In₆N₂PAs₃ (P1), neutral P-on-As antisite defect (site 2 of 3), 24-atom cell, μi = μi(pure element) | MACE-MPA-0 (machine-learned potential) | formation energy 0.05 eV
zirconium iridium arsenide ZrIrAs (P6̄2m), (101̄0) facet, film thickness 17.0 Å | GGA-PBEsol | mean nearest-neighbour (NN) spacing 2.566 angstrom | film thickness measured between the outermost atomic centers 15.74 angstrom | shortest nearest-neighbor distance 2.467 angstrom
antiperovskite AlY₃C, N substituting for C, sublattice concentration 1/8 | HSE | computed energy gap between occupied and unoccupied states 0.000 eV
Ba4Zr3O10 (I4/mmm), P substituting for O (site 3 of 4), 1 in 20 | MACE-MPA-0 (machine-learned potential) | substitution energy E_sub 5.34 eV
IrNiCu4 (P4/mmm), (101) surface, 10.1 Å film | HSE | electron work function 4.57 eV
Ba2MgSn2 (C2/m) | PET-OMat-S (machine-learned potential) | E_form -0.60 eV/atom
intermetallic DyAg₂In(110) (Fm3̄m), film thickness 4.9 Å | PBEsol+SOC | total magnetic moment per atom 1.13 μB per atom
zirconium tungsten germanide ZrWGe (Pnma) | GGA-PBEsol | N(E) within ~0.4 eV of EF 0.419 states/eV per atom | modulus of rigidity (Hill average) 101.3 GPa | E_VRH 258.6 GPa | Hill-averaged Poisson ratio 0.276 | vL (polycrystal) 5.394 km s⁻¹ | transverse sound velocity vt of the polycrystalline aggregate 3.002 km s⁻¹
Y3Ir (Pnma), (010) surface, 9.2 Å film | r²SCAN | mean nearest-neighbour (NN) spacing 2.803 angstrom | film thickness measured between the outermost atomic centers 7.741 angstrom | shortest nearest-neighbor distance 2.771 angstrom
intermetallic V₃Cr(110) (P4/mmm), film thickness 6.2 Å | HSE | computed band gap Eg 0.00 eV
scandium orthotantalate (ScTaO₄) (P2/m) | rVV10 | softest optical mode frequency at q = 0 (negative if unstable) 55.43 cm^-1 | onset of the high-absorption region (α ≥ 10/μm) 4.031 eV | spectral reflectance at 589 nm 16.33 % | refractive index at 589 nm 2.356 | k at 589 nm 0.000 | refractive index at 193 nm 2.119
MnCs₂F₂Cl₄ (I4/mmm), neutral H in an interstitial position, cell size N_atoms = 36 | GGA-PBEsol | cell spin magnetic moment 13 Bohr magnetons | largest local magnetic moment (spin contribution) 2.609 Bohr magnetons
Hf4IrAs (P4/mcc), (101) surface, 4.2 Å film | HSE (remark: doubtful: it includes the strain energy of another functional's geometry) | surface energy σ 1.79 J/m^2
dipalladium silicide (Pd₂Si) (P4/nmm), Ge substituting for Si, sublattice concentration 1/8 | GGA-PBEsol | substitution energy E_sub 0.51 eV
Mg3Cd2Zn3O8 (Pm), Li substituting for Zn (site 3 of 3), 1 in 6 | r²SCAN | computed largest Eg near the Fermi energy 1.508 eV | computed energy gap between occupied and unoccupied states 0.000 eV
intermetallic SrRh₂Ga₂(010) (Fddd), film thickness 10.5 Å | vdW-DF-cx (remark: doubtful: it includes the strain energy of another functional's geometry) | surface energy σ 1.58 J/m^2